crystal & symmetry & functional & result \\
\hline
tetragonal Pt$_{3}$Y$_{2}$Ca & P4/mmm, #123 & r2SCAN & N(E$_{F}$) 0.46 per eV per atom \\
tetragonal Rh$_{4}$TiLa$_{2}$Ge$_{3}$ & P$\bar{4}$m2, #115 & r2SCAN & C$_{abs}$/V of a small sphere in water (400–700 nm) 13 μm²/μm³; C$_{abs}$/V of a small sphere in water (700–1350 nm) 5.9 μm²/μm³ \\
monoclinic NiCuS$_{4}$ & C2/c, #15 & r²SCAN+rVV10 & ρλ product along the least favorable axis 116 ×10⁻¹⁶ Ω m²; transport spin polarization P$_{t}$ -17 % \\
trigonal Ca$_{2}$BaCs$_{3}$H$_{9}$ & P$\bar{3}$m1, #164 & r2SCAN & number of 5p electrons per cesium atom in filled states 6.0; occupied Cs 5p band centre relative to the VBM -7.70 eV; number of 5p electrons per barium atom in filled states 6.0; occupied Ba 5p band centre relative to the VBM -11.74 eV; number of 1s electrons per hydrogen atom in filled states 1.7; occupied H 1s band centre relative to the VBM -0.66 eV \\